Computed values

r²SCAN gives monoclinic VNi5 [#12] (+1.5% axial strain along [001] at fixed cross-section) a density of states within about 0.2 eV of the Fermi energy of 1.008 states/eV per atom. r²SCAN gives tetragonal Ti3MnFe2 [#123] (at a pressure of 2 GPa) (remark: without LO-TO splitting) a highest phonon wavenumber at q = 0 (without LO–TO splitting) of 378 cm-1. r²SCAN predicts that CsRb2RhF6 [R-3] has a compression modulus of 31 GPa. GGA-PBEsol gives hexagonal Y2Co2Te [#187] a formation enthalpy of -0.69 eV per atom. GGA-PBEsol gives orthorhombic BeZnSeTe [#25] (+1% strain applied along the [001] axis) a strain energy of 0.371 meV per atom and a uniaxial stress σ (positive in tension) of 0.638 GPa. PET-OMAD-S (machine-learned potential) predicts that Zr2CuB2 [Cmmm] has a formation enthalpy of -0.68 eV per atom. r²SCAN predicts that TaAu [Cmme] (at 20 GPa) has a density of states within about 0.2 eV of the Fermi energy of 0.598 states/eV per atom and a mean Fermi velocity ⟨v_F⟩ of 5.472 10⁵ m/s. r²SCAN predicts that monoclinic Rb2PbCd2Se4 [#12] has a d_min(Cd–first shell) of 2.583 angstrom and a longest center-to-vertex distance in the Cd coordination polyhedron of 2.796 angstrom.